Calculated properties

Within r2SCAN on HSE06 geometries, vanadium (V, which isn't a vacancy) on Si's site next to a vacancy of Si in 4H-SiC [P63mc] (4H polytype, charge -2, spin 1/2, on the hexagonal site of Si and the quasi-cubic site of Si, about C1 symmetry, nucleus: Si with 4 C at 1.82 to 1.91 Å, 1.82 Å from the atom with the most spin) (remark: the ground state is unsure; the isotropic part lacks core polarization) is found to have an isotropic ²⁹Si hyperfine coupling a of 27.0 MHz and an axial ²⁹Si hyperfine coupling b (A∥ = a + 2b) of 0.69 MHz.
Within HSE06, the Au_Si–In_Si center in c-elemental silicon (charge -1, spin 1/2, about Cs symmetry, nucleus: Si with 4 Si at 2.32 to 2.36 Å, 4.7 Å from the atom with the most spin, mean of 2 alike) (remark: the isotropic part lacks core polarization) is found to have an isotropic ²⁹Si hyperfine coupling a of -13.4 MHz and an axial ²⁹Si hyperfine coupling b (A∥ = a + 2b) of -2.54 MHz.